Computed values

At the r2SCAN meta-GGA level, β-osmium tetraphosphide (P-1, no. 2) shows a mean electron effective mass of 0.63 electron masses.

According to r2SCAN meta-GGA, trigonal Al1 I1 Mg1 O6 (P-31c, no. 163) has a mean electron effective mass of 0.61 electron masses.

At the r2SCAN+U level, triclinic B2 H2 Mn4 O18 Si4 Sn1 (P-1, no. 2) shows a mean electron effective mass of 0.53 electron masses.

At the r2SCAN meta-GGA level, LiGaH4 (Cmcm) shows a mean electron effective mass of 0.60 electron masses.

At the r2SCAN+U level, monoclinic Fe1 Ge2 O6 Zn1 (P2<sub>1</sub>/c, no. 14) shows a mean electron effective mass of 0.34 electron masses.

According to r2SCAN+rVV10, TlCuSbBr6 (C2) has a mean electron effective mass of 14.00 electron masses.

According to r2SCAN+rVV10, monoclinic diphosphorus triselenide (P<sub>2</sub>Se<sub>3</sub>) (P2<sub>1</sub>/c, no. 14) has a mean electron effective mass of 1.30 electron masses.

At the r2SCAN+U level, trigonal strontium cobalt ruthenium oxide (SrCoRuO<sub>6</sub>) (P312, no. 149) shows a mean electron effective mass of 2.40 electron masses.